triclinic Ti14Sn4TaMoO40 in P-1
functional: DFT-r2SCAN
formation energy per atom: -2.9 eV per atom

Rb3Mg3CH3Br8 in Ama2
functional: r2SCAN+rVV10
formation energy per atom: -1.4 eV per atom